an extra Rh atom in amorphous Na2Si2O5, charge +1, mean over cells' lowest sites by DFT-r2SCAN (remark: this method missed its lab check; a learned potential made the glass) → separation of the rhodium atom from its closest neighbor 2.04 angstrom